DFT results

Formula  Symmetry  Case  Theory  Remark  Result
hexagonal La2O3  -  Ge_La, S = 1/2 center, net charge 0, symmetry ~C3v  DD-PBE0 on HSE06 geometries  this charge is never the stable one  net spin on all the Ge atoms 0.43 electrons; net spin on all the La atoms 0.06 electrons; net spin on all the O atoms 0.51 electrons
diamond-cubic Ge  -  Mn_Ge, charge -2, S = 5/2, approximate Td point symmetry, measured lattice parameters  r²SCAN on HSE06 geometries  -  net spin on all the Ge atoms 0.56 electrons; net spin on all the Mn atoms 4.44 electrons
rutile GeO2  P42/mnm  W on Ge's site, charge +1, spin 1/2, about D2h symmetry  r²SCAN on HSE06 geometries  -  net spin on all the Ge atoms 0.08 electrons; net spin on all the O atoms 0.19 electrons; net spin on all the W atoms 0.73 electrons